First-principles data

* a shorted capacitor of tetragonal (P42/nmc) Hf0.5Zr0.5O2 (100) between W(110) electrodes, 8 cation planes thick, ordered alloy, clamped to the polar phase's lattice, pseudocubic indices, fourfold axis in the plane along the polar phase's long axis, bcc W strained to fit the film, abrupt single-domain model, at the narrower of its two interfaces: r2SCAN+rVV10 (remark: not checked against measurements) 2D density of Hf(film)···W(electrode) close contacts 15.1 per nm², shortest Hf(film)–W(electrode) distance 2.91 Å, average length of interfacial contacts between Hf atoms of the film and W atoms of the electrode 3.38 Å